{"formula": "interstitially incorporated Ta in amorphous Al₂O₃", "case": "for q = +1, averaged over cells with only the lowest-energy site of each counted", "xc": "DFT (r2SCAN)", "remark": "this method missed its lab check; a learned potential made the glass", "minimum interatomic distance to Ta [angstrom]": 2.01}